K2CuInCl6 (Fm-3m, #225) was studied in r2SCAN + SOC, where its SOC-induced valence-band spin splitting equals 0.00 meV, its valence-band spin-splitting constant equals 0.00 eV Å, its conduction-band spin splitting Δc equals 0.00 meV and its spin-splitting coefficient α for conduction electrons equals 0.00 eV Å.
CsTlSc2Br8 (R-3) was studied in r2SCAN + SOC, where its SOC-induced valence-band spin splitting equals 0.00 meV, its valence-band spin-splitting constant equals 0.00 eV Å, its conduction-band spin splitting Δc equals 0.00 meV and its spin-splitting coefficient α for conduction electrons equals 0.00 eV Å.
Ba2AuO2Br (R-3m, #166) was studied in r2SCAN + SOC, where its SOC-induced valence-band spin splitting equals 0.00 meV, its valence-band spin-splitting constant equals 0.00 eV Å, its conduction-band spin splitting Δc equals 0.00 meV and its spin-splitting coefficient α for conduction electrons equals 0.00 eV Å.
K2AgLaCl6 (P21/c) was studied in r2SCAN + SOC, where its SOC-induced valence-band spin splitting equals 0.00 meV, its valence-band spin-splitting constant equals 0.00 eV Å, its conduction-band spin splitting Δc equals 0.00 meV and its spin-splitting coefficient α for conduction electrons equals 0.00 eV Å.
Sr8Sb4OF2 (I4/mmm, #139) was studied in r2SCAN + SOC, where its SOC-induced valence-band spin splitting equals 0.00 meV, its valence-band spin-splitting constant equals 0.00 eV Å, its conduction-band spin splitting Δc equals 0.00 meV and its spin-splitting coefficient α for conduction electrons equals 0.00 eV Å.
Within r2SCAN + SOC, Bi4(P2S6)3 (P21/c, #14) is found to have a SOC-induced valence-band spin splitting of 0.00 meV, a valence-band spin-splitting constant of 0.00 eV Å, a conduction-band spin splitting Δc of 0.00 meV and a spin-splitting coefficient α for conduction electrons of 0.00 eV Å.
Within r2SCAN + SOC, CdIn2SnBr6 (P4mm, #99) is found to have a SOC-induced valence-band spin splitting of 0.00 meV, a valence-band spin-splitting constant of 0.11 eV Å, a conduction-band spin splitting Δc of 0.00 meV and a spin-splitting coefficient α for conduction electrons of 0.07 eV Å.
C14H24N6Rb2 (P-1, #2) was studied in r2SCAN + SOC, where its SOC-induced valence-band spin splitting equals 0.00 meV, its valence-band spin-splitting constant equals 0.00 eV Å, its conduction-band spin splitting Δc equals 0.00 meV and its spin-splitting coefficient α for conduction electrons equals 0.00 eV Å.
Ac2NSBr (C2/m) was studied in r2SCAN + SOC, where its SOC-induced valence-band spin splitting equals 0.00 meV, its valence-band spin-splitting constant equals 0.00 eV Å, its conduction-band spin splitting Δc equals 0.00 meV and its spin-splitting coefficient α for conduction electrons equals 0.00 eV Å.
Cs2SrGeCl6 (Fm-3m, #225) was studied in r2SCAN + SOC, where its SOC-induced valence-band spin splitting equals 0.00 meV, its valence-band spin-splitting constant equals 0.00 eV Å, its conduction-band spin splitting Δc equals 0.00 meV and its spin-splitting coefficient α for conduction electrons equals 0.00 eV Å.
Within r2SCAN + SOC, ScInSe3 (Cmc21) is found to have a SOC-induced valence-band spin splitting of 0.00 meV, a valence-band spin-splitting constant of 0.09 eV Å, a conduction-band spin splitting Δc of 0.00 meV and a spin-splitting coefficient α for conduction electrons of 0.07 eV Å.
C32H32N2O2 (P-1) was studied in r2SCAN + SOC, where its SOC-induced valence-band spin splitting equals 0.00 meV, its valence-band spin-splitting constant equals 0.00 eV Å, its conduction-band spin splitting Δc equals 0.00 meV and its spin-splitting coefficient α for conduction electrons equals 0.00 eV Å.
RbGaHfSe3 (P21/m, #11) was studied in r2SCAN + SOC, where its SOC-induced valence-band spin splitting equals 0.00 meV, its valence-band spin-splitting constant equals 0.00 eV Å, its conduction-band spin splitting Δc equals 0.00 meV and its spin-splitting coefficient α for conduction electrons equals 0.00 eV Å.
Cs2PbCdO4 (I-4) was studied in r2SCAN + SOC, where its SOC-induced valence-band spin splitting equals 0.00 meV and its conduction-band spin splitting Δc equals 0.00 meV.
Within r2SCAN + SOC, Sr3GaN3 (P63/m, #176) is found to have a SOC-induced valence-band spin splitting of 0.00 meV, a valence-band spin-splitting constant of 0.00 eV Å, a conduction-band spin splitting Δc of 0.00 meV and a spin-splitting coefficient α for conduction electrons of 0.00 eV Å.
PtIn8O8 (Fm-3m) was studied in r2SCAN + SOC, where its SOC-induced valence-band spin splitting equals 0.00 meV, its valence-band spin-splitting constant equals 0.00 eV Å, its conduction-band spin splitting Δc equals 0.00 meV and its spin-splitting coefficient α for conduction electrons equals 0.00 eV Å.
MgP4O11 (magnesium ultraphosphate) (Cmce, #64) was studied in r2SCAN + SOC, where its SOC-induced valence-band spin splitting equals 0.00 meV, its valence-band spin-splitting constant equals 0.00 eV Å, its conduction-band spin splitting Δc equals 0.00 meV and its spin-splitting coefficient α for conduction electrons equals 0.00 eV Å.
Within r2SCAN + SOC, TlYSnBr6 (P-31c, #163) is found to have a SOC-induced valence-band spin splitting of 0.00 meV, a valence-band spin-splitting constant of 0.00 eV Å, a conduction-band spin splitting Δc of 0.00 meV and a spin-splitting coefficient α for conduction electrons of 0.00 eV Å.
Within r2SCAN + SOC, Rb2NaInBr6 (I4/m, #87) is found to have a SOC-induced valence-band spin splitting of 0.00 meV, a valence-band spin-splitting constant of 0.00 eV Å, a conduction-band spin splitting Δc of 0.00 meV and a spin-splitting coefficient α for conduction electrons of 0.00 eV Å.
Within r2SCAN + SOC, SeF (P1, #1) is found to have a SOC-induced valence-band spin splitting of 55 meV and a conduction-band spin splitting Δc of 44 meV.
Within r2SCAN + SOC, Sr2ZnBiAs (Cmc21, #36) is found to have a SOC-induced valence-band spin splitting of 98 meV, a valence-band spin-splitting constant of 2.6 eV Å and a conduction-band spin splitting Δc of 5 meV.
K2Cu2HfS4 (C2/m, #12) was studied in r2SCAN + SOC, where its SOC-induced valence-band spin splitting equals 0.00 meV, its valence-band spin-splitting constant equals 0.00 eV Å, its conduction-band spin splitting Δc equals 0.00 meV and its spin-splitting coefficient α for conduction electrons equals 0.00 eV Å.
RbCdZrF7 (Cmcm, #63) was studied in r2SCAN + SOC, where its SOC-induced valence-band spin splitting equals 0.00 meV, its valence-band spin-splitting constant equals 0.00 eV Å, its conduction-band spin splitting Δc equals 0.00 meV and its spin-splitting coefficient α for conduction electrons equals 0.00 eV Å.
Within r2SCAN + SOC, NaPb2GaBr6 (R3, #146) is found to have a SOC-induced valence-band spin splitting of 0.00 meV, a valence-band spin-splitting constant of 0.08 eV Å, a conduction-band spin splitting Δc of 150 meV and a spin-splitting coefficient α for conduction electrons of 1.1 eV Å.
CuAuCl4 (C2/c, #15) was studied in r2SCAN + SOC, where its SOC-induced valence-band spin splitting equals 0.00 meV, its valence-band spin-splitting constant equals 0.00 eV Å, its conduction-band spin splitting Δc equals 0.00 meV and its spin-splitting coefficient α for conduction electrons equals 0.00 eV Å.
Within r2SCAN + SOC, C10H17BN4O5 (P21) is found to have a SOC-induced valence-band spin splitting of 0.00 meV and a conduction-band spin splitting Δc of 0.00 meV.
C28H34CdN6O10 (P-1) was studied in r2SCAN + SOC, where its SOC-induced valence-band spin splitting equals 0.00 meV, its valence-band spin-splitting constant equals 0.00 eV Å, its conduction-band spin splitting Δc equals 0.00 meV and its spin-splitting coefficient α for conduction electrons equals 0.00 eV Å.
Ag2AsPS4 (P1) was studied in r2SCAN + SOC, where its SOC-induced valence-band spin splitting equals 33 meV and its conduction-band spin splitting Δc equals 50 meV.
Within r2SCAN + SOC, AgCu2PS4 (I-42m, #121) is found to have a SOC-induced valence-band spin splitting of 0.00 meV, a valence-band spin-splitting constant of 0.12 eV Å and a conduction-band spin splitting Δc of 0.00 meV.
Sr(SH)I (P63mc, #186) was studied in r2SCAN + SOC, where its SOC-induced valence-band spin splitting equals 0.00 meV and its conduction-band spin splitting Δc equals 0.00 meV.
Within r2SCAN + SOC, AuHI (Fmmm, #69) is found to have a SOC-induced valence-band spin splitting of 0.00 meV, a valence-band spin-splitting constant of 0.00 eV Å, a conduction-band spin splitting Δc of 0.00 meV and a spin-splitting coefficient α for conduction electrons of 0.00 eV Å.
Within r2SCAN + SOC, Rb2Li2GeS4 (C2/c, #15) is found to have a SOC-induced valence-band spin splitting of 0.00 meV, a valence-band spin-splitting constant of 0.00 eV Å, a conduction-band spin splitting Δc of 0.00 meV and a spin-splitting coefficient α for conduction electrons of 0.00 eV Å.